First-principles data

[GGA-PBEsol] rhombohedral TiTaCN (space group R3m), B on the C site (BC), on 1 of 7 sublattice sites: electronic DOS in a window of about ±0.4 eV centered on the Fermi energy = 0.320 states/eV per atom
[GGA-PBEsol] L12 Pd3Au (space group Pm-3m) (remark: doubtful): electronic DOS in a window of about ±0.4 eV centered on the Fermi energy = 1.155 states/eV per atom